Computed values

gaseous Ru(cod)(CO), name: carbonyl(1,5-cyclooctadiene)ruthenium by r²SCAN-D4//ωB97X-D3(BJ) (remark: not checked against measurements) => vertical ionization energy 6.79 eV, adiabatic ionization energy 6.33 eV, vertical electron affinity 0.66 eV, adiabatic electron affinity 0.96 eV, anion vertical detachment energy 1.25 eV